First-principles data

* chalcopyrite zinc tin diphosphide (110) (I-42d, No. 122), 6.0 Å slab: DFT (PBEsol) EA 5.09 eV; vs measured: ZnSnP2 (chalcopyrite, I-42d): electron affinity 4.25 eV
* VHfN<sub>2</sub> (11-20) (P-6m2, No. 187), 8.9 Å slab: DFT (PBE) mean nearest-neighbour distance 2.053 Å, z<sub>max</sub> − z<sub>min</sub> of the slab's atomic positions 7.599 Å, shortest interatomic distance 1.918 Å
* NiPdGeSi (010) (P2<sub>1</sub>/m, No. 11), 6.9 Å slab: DFT (PBE) E<sub>vac</sub> − E<sub>F</sub> 4.58 eV
* ReFe3 (P63/mmc), (0001) surface, 6.0 Å film: DFT (PBEsol) (remark: doubtful) E<sub>vac</sub> − E<sub>F</sub> 5.17 eV